[Zn(CH2N5)(OH)(H2O)3](aq) (distorted trigonal bipyramidal, singlet, ligand bound by 1 ring N; ligand, in any protonation state: 5-aminotetrazolate) was studied in ωB97M-V/SMD//B3LYP-D4 with no outer waters, where its Wiberg bond order from Zn to the ligand's ring N equals 0.19, its Wiberg bond order from Zn to hydroxide equals 0.26, its lowest Wiberg bond order from Zn to water equals 0.07 and its highest Wiberg bond order from Zn to water equals 0.10.